First-principles data

Crystal & Symmetry & System & Theory & Remark & Result \\
\hline
wurtzite CdS & P6$_3$mc & W$_\text{Cd}$, at the chemical-potential limit giving the lowest formation energy, Δμ(W) = 0 eV, Δμ(Cd) = -0.2 eV (elemental references) & r²SCAN+rVV10 with HSE06 band edges & not checked against measurements & formation energy at the VBM for charge state +2 0.03 eV; formation energy at the VBM for charge state +1 1.82 eV; formation energy with the Fermi level at midgap 2.26 eV \\
aqueous cleavage of the Al-O bond of Al(OH)2(H2O)-OAl(OH)2(H2O) (a cluster model of Al2O3) by oxalic acid & - & 3 extra explicit H2O, [etchant] = 1 M, incoming ligand coordinates to the metal first & PBE0-D3(BJ)/SMD//B3LYP-D4 & this method missed its lab check; the change with temperature is unreliable; the metal has fewer neighbors than in many solids, so may react far more easily than its film; the metal may hold too few waters; ωB97M-V's barriers on metals are below measured ones; forms with a further bridge, which can be much lower, were left out & decadic logarithm of the Eyring–Polanyi rate per bond in s⁻¹ at 80 °C with etchant at 1 mol dm⁻³ 1.8 \\
clean (0001) facet of α-phase Al$_2$O$_3$ & - & ordered monolayer of the phosphonic acid C6H7O3P (R-PO(OH)2 → RPO3H* + H*, R = phenyl, H* on a surface anion) & r²SCAN+rVV10 on rev-vdW-DF2 geometries & not checked against measurements; a small difference, which magnifies errors; at one density or more, protons moved, so the layer isn't quite the equation's product; at one density or more, includes a rearrangement of the surface & grafting energy per additional molecule between grafting densities of 2.56 and 3.41 nm⁻² (negative = favourable) -1.8 eV; grafting energy per additional molecule between grafting densities of 3.41 and 5.11 nm⁻² (negative = favourable) -3.8 eV \\
BF$_3$ on NH-covered TiN(111) (θ = 1 ML NH, next-layer N sites) & - & intact molecule, surface coverage 1.08 nm^-2 & vdW-DF2 & an idealized termination & shortest adsorbate–surface B–N distance 1.62 Å \\
the gas-phase dissociation MnBr(CO)5 → Mn(CO)5 + Br & - & - & r²SCAN-D4//ωB97X-D3(BJ) & not checked against measurements & 0 K bond dissociation energy 2.66 eV \\
gas-phase ligand exchange Ta((CH3)3CN)(N(CH3)2)3 + AlH3 → TaH((CH3)3CN)(N(CH3)2)2 + AlH2(N(CH3)2) & - & - & PBE0-D3(BJ)//ωB97X-D3(BJ) & not checked against measurements & 298 K enthalpy of the transition structure for elementary step 2 of 2 on the singlet PES relative to infinitely separated reactants -122.3 kJ/mol \\
gas-phase reaction SiMe3(NEt2) + HF → SiMe2F(NEt2) + CH4 & - & - & transition-state theory on ωB97M-V//PBE0-D3(BJ) & not checked against measurements; the barrier from the reactants' complex may be much higher & log10 of the pseudo-first-order rate constant in s⁻¹ at 100 Pa of co-reactant and 200 °C -12.5; log10 of the pseudo-first-order rate constant in s⁻¹ at 100 Pa of co-reactant and 300 °C -9.9; log10 of the pseudo-first-order rate constant in s⁻¹ at 100 Pa of co-reactant and 400 °C -8.1 \\
non-crystalline HfO$_2$ with 6.7 surface OH groups per square nanometer & - & tetrakis(dimethylamido)hafnium adsorbed on a full inhibitor layer of methanethiol (bound by MeSH + OH* → CH3S* + H2O; 3.3 per nm²), less one molecule per cell,, 1.19 nm² supercell & transition-state theory on ωB97M-V//r²SCAN+rVV10 & not checked against measurements; one patch of a glass that a learned potential made; with estimated vibrations & Arrhenius activation energy for molecular desorption (250 °C) 1.22 eV; log10 of the molecular desorption rate constant in s⁻¹ at 150 °C 4.6; log10 of the molecular desorption rate constant in s⁻¹ at 250 °C 7.4; log10 of the molecular desorption rate constant in s⁻¹ at 350 °C 9.2 \\
PH$_3$ on the Ru/Si-terminated CsCl-type RuSi(110) surface & - & - & detailed balance with unit sticking on r²SCAN+rVV10//rev-vdW-DF2 & the same calculation in rev-vdW-DF2 missed its lab check on binding energies; some starts fell apart, so it may be short-lived & log10(k$_d$/s⁻¹) for desorption at 200 °C -0.5; log10(k$_d$/s⁻¹) for desorption at 300 °C 2.3; log10(k$_d$/s⁻¹) for desorption at 400 °C 4.2 \\
Co & Fm-3m & H trapped at a vacancy, ferromagnetic, H next to 5 Co & RPBE & - & net Bader charge of hydrogen -0.25 e; volume of the H atom's Bader basin 3.8 Å3; local magnetic moment on H 0.02 μB; Δμ$_{tot}$ relative to the defect-free crystal -1.9 μB \\
a shorted capacitor of wurtzite Al0.67Sc0.33N (0001) between Al(111) electrodes & - & 8 cation planes thick, ordered alloy with zigzag chains of the rarer cation, fcc Al strained to fit the film, abrupt single-domain model, with 1/3 N removed for each outermost cation at its top interface, polarized toward the top interface & TASK on r²SCAN+rVV10 geometries & not checked against measurements; an electrode reconstructed & out-of-plane internal field E$_{int}$ in the film (positive if parallel to the polarization) -2.0 MV/cm \\
zinc blende GeSi & - & Ir$_\text{Ge}$ & r²SCAN with HSE06 band edges & unreliable, as a larger cell changes the relaxation energy greatly & ⟨ħω⟩ (e⁻ capture, initial q = +1) 32 meV \\